Computed values

hexagonal LiPd intermetallic (space group P-6m2)
functional: RPBE + Boltzmann transport
remark: the same calculation in r2SCAN missed its lab check
electrical resistivity due to phonon scattering at 373 K, current along a: 3.31 μΩ·cm
c-axis phonon-limited resistivity at 373 K: 11.9 μΩ·cm
direction-averaged phonon-limited resistivity at 373 K: 4.36 μΩ·cm

orthorhombic TaPd2 intermetallic (space group Immm)
functional: r²SCAN with spin–orbit coupling + Boltzmann transport
remark: the same calculation in r2SCAN missed its lab check
electrical resistivity due to phonon scattering at 373 K, current along a: 17.1 μΩ·cm
electron-phonon resistivity at 373 K along [010]: 15.4 μΩ·cm
c-axis phonon-limited resistivity at 373 K: 40.4 μΩ·cm
direction-averaged phonon-limited resistivity at 373 K: 20.2 μΩ·cm

MgAlSi (space group Pnma)
functional: RPBE + Boltzmann transport
remark: the same calculation in r2SCAN missed its lab check
electrical resistivity due to phonon scattering at 373 K, current along a: 41.3 μΩ·cm
electron-phonon resistivity at 373 K along [010]: 11.1 μΩ·cm
c-axis phonon-limited resistivity at 373 K: 14.6 μΩ·cm
direction-averaged phonon-limited resistivity at 373 K: 16.4 μΩ·cm

CoSn-type InNi
functional: PBEsol + Boltzmann transport
remark: the same calculation in r2SCAN missed its lab check
electrical resistivity due to phonon scattering at 373 K, current along a: 29.6 μΩ·cm
c-axis phonon-limited resistivity at 373 K: 4.40 μΩ·cm
direction-averaged phonon-limited resistivity at 373 K: 10.2 μΩ·cm

D022 NbPd3 (space group I4/mmm)
functional: r²SCAN + Boltzmann transport
remark: this method missed its lab check
electrical resistivity due to phonon scattering at 373 K, current along a: 14.3 μΩ·cm
c-axis phonon-limited resistivity at 373 K: 25.5 μΩ·cm
direction-averaged phonon-limited resistivity at 373 K: 16.7 μΩ·cm

tetragonal Os2Al3 intermetallic (space group I4/mmm)
functional: PBEsol + Boltzmann transport
remark: the same calculation in r2SCAN missed its lab check
electrical resistivity due to phonon scattering at 373 K, current along a: 13.4 μΩ·cm
c-axis phonon-limited resistivity at 373 K: 55.2 μΩ·cm
direction-averaged phonon-limited resistivity at 373 K: 17.9 μΩ·cm

titanium tin carbide MAX phase (space group P6_3/mmc)
functional: RPBE + Boltzmann transport
remark: the same calculation in r2SCAN missed its lab check
electrical resistivity due to phonon scattering at 373 K, current along a: 16.1 μΩ·cm
c-axis phonon-limited resistivity at 373 K: 41.6 μΩ·cm
direction-averaged phonon-limited resistivity at 373 K: 20.3 μΩ·cm

C40 tantalum disilicide
functional: r²SCAN + Boltzmann transport
remark: this method missed its lab check
electrical resistivity due to phonon scattering at 373 K, current along a: 49.8 μΩ·cm
c-axis phonon-limited resistivity at 373 K: 27.3 μΩ·cm
direction-averaged phonon-limited resistivity at 373 K: 39.1 μΩ·cm

tetragonal CuAuSn intermetallic (space group I4/mmm)
functional: PBEsol + Boltzmann transport
remark: the same calculation in r2SCAN missed its lab check
electrical resistivity due to phonon scattering at 373 K, current along a: 11.0 μΩ·cm
c-axis phonon-limited resistivity at 373 K: 18.7 μΩ·cm
direction-averaged phonon-limited resistivity at 373 K: 12.7 μΩ·cm

CrB-type CaSi (space group Cmcm)
functional: r²SCAN + Boltzmann transport
remark: this method missed its lab check
electrical resistivity due to phonon scattering at 373 K, current along a: 52.4 μΩ·cm
electron-phonon resistivity at 373 K along [010]: 87.5 μΩ·cm
c-axis phonon-limited resistivity at 373 K: 30.8 μΩ·cm
direction-averaged phonon-limited resistivity at 373 K: 47.6 μΩ·cm

ZrNiAl-type HfPRu
functional: RPBE + Boltzmann transport
remark: the same calculation in r2SCAN missed its lab check; the phonons aren't converged; the lattice has imaginary phonons at 295 K in one or more functionals; the mean free path is too short for Boltzmann transport to be reliable
electrical resistivity due to phonon scattering at 373 K, current along a: 750 μΩ·cm
c-axis phonon-limited resistivity at 373 K: 135 μΩ·cm
direction-averaged phonon-limited resistivity at 373 K: 298 μΩ·cm

monoclinic AuAl intermetallic (space group P2_1/m)
functional: PBEsol + Boltzmann transport
remark: the same calculation in r2SCAN missed its lab check
phonon-limited electrical resistivity along the a axis at 373 K, ρxx: 20.2 μΩ·cm
phonon-limited resistivity at 373 K, yy component, along b: 16.6 μΩ·cm
phonon-limited ρzz at T = 373 K: 9.23 μΩ·cm
xz element of the intrinsic (phonon) resistivity tensor at 373 K: 1.34 μΩ·cm
direction-averaged phonon-limited resistivity at 373 K: 13.7 μΩ·cm

hexagonal NbAu2 intermetallic (space group P6/mmm)
functional: PBEsol + Boltzmann transport
remark: the same calculation in r2SCAN missed its lab check; the phonons aren't converged; the lattice has imaginary phonons at 295 K in one or more functionals
electrical resistivity due to phonon scattering at 373 K, current along a: 31.3 μΩ·cm
c-axis phonon-limited resistivity at 373 K: 11.9 μΩ·cm
direction-averaged phonon-limited resistivity at 373 K: 20.3 μΩ·cm

trigonal Pt2Al3 intermetallic (space group P-3m1)
functional: r²SCAN with spin–orbit coupling + Boltzmann transport
remark: the same calculation in r2SCAN missed its lab check
electrical resistivity due to phonon scattering at 373 K, current along a: 7.25 μΩ·cm
c-axis phonon-limited resistivity at 373 K: 14.8 μΩ·cm
direction-averaged phonon-limited resistivity at 373 K: 8.74 μΩ·cm

orthorhombic Pd2B (palladium boride) (space group Pnnm)
functional: RPBE + Boltzmann transport
remark: the same calculation in r2SCAN missed its lab check
electrical resistivity due to phonon scattering at 373 K, current along a: 13.9 μΩ·cm
electron-phonon resistivity at 373 K along [010]: 10.4 μΩ·cm
c-axis phonon-limited resistivity at 373 K: 30.4 μΩ·cm
direction-averaged phonon-limited resistivity at 373 K: 14.9 μΩ·cm

orthorhombic Ni3Sb, with the a axis shorter than b
functional: r²SCAN + Boltzmann transport
remark: this method missed its lab check
electrical resistivity due to phonon scattering at 373 K, current along a: 11.4 μΩ·cm
electron-phonon resistivity at 373 K along [010]: 19.3 μΩ·cm
c-axis phonon-limited resistivity at 373 K: 14.8 μΩ·cm
direction-averaged phonon-limited resistivity at 373 K: 14.5 μΩ·cm